Computed values

Q: What does BLYP give for NbV2W9 in Immm (remark: doubtful: it includes the strain energy of another functional's geometry)?
A: The formation energy is 0.0 eV per atom.

Q: What does rMS-RPBEl give for a (110)-oriented ZnAl3 surface in P4/mmm (10.0-Å-thick slab) (remark: doubtful: it includes the strain energy of another functional's geometry)?
A: The surface energy is 0.9 J/m².

Q: What does r²SCAN give for Ag substituting for In in Rh2PtIn in I4/mmm (1 in 8)?
A: The density of states within about 0.4 eV of the Fermi level is 1.076 states/eV per atom.

Q: What does HSE give for Pt8Sb in I4/mmm?
A: The density of states within about 0.4 eV of the Fermi level is 0.741 states/eV per atom.

Q: What does r²SCAN give for a neutral vacancy on the P sublattice (site 6 of 6) in Ga2B5P6Sb in R3m (42-atom supercell)?
A: The computed gap between filled and empty levels is 0.000 eV.

Q: What does r²SCAN give for a (001)-oriented BaCaSn surface in Pnma (9.6-Å-thick slab)?
A: The electron affinity is 1.9 eV.

Q: What does DFT-LDA give for a sheet of Ag2RhCl6 in R-3 (2 layers)?
A: The cleavage energy is 0.3 J/m².

Q: What does r²SCAN give for V substituting for Sc (site 3 of 3) in Sc5O2 in P-1 (1 in 20)?
A: The density of states within about 0.4 eV of the Fermi level is 0.915 states/eV per atom.

Q: What does PBEsol+SOC give for a (100)-oriented BaAgSn surface in P4/nmm (12.2-Å-thick slab) (remark: doubtful)?
A: The density of states within about 0.2 eV of the Fermi level is 0.558 states/eV per atom.

Q: What does DFT-LDA give for Hg substituting for Zn in Ag2ZnF5 in Cc (1 in every 4 substituted) (remark: doubtful: the average over energy may be far from the value at the Fermi level itself, and can even change the other way)?
A: The density of states within about 0.4 eV of the Fermi level is 0.453 states/eV per atom.

Task: estimate the GGA-PBEsol result for a neutral Y vacancy (site 1 of 2) in YScN2 in P-3m1 (48-atom cell) (remark: doubtful: the moment doesn't fit the electron count, so bands are partly filled on this k-mesh).
Answer: net spin moment of the cell 1.126 μB and largest spin moment on one atom 0.168 μB

Q: What does HSE06+D3 give for a sheet of InAlS3 in C2/m (1-layer)?
A: The computed band gap is 2.8 eV.